r2SCAN+rVV10 predicts that O2 on clean β-Si3N4(10-10) (coverage 0.76 per nm², intact) (remark: a bond of the surface opens) has a shortest O_ads–Si_surf bond distance of 1.69 Å and a largest change in O-O bond length on adsorption of 0.292 Å.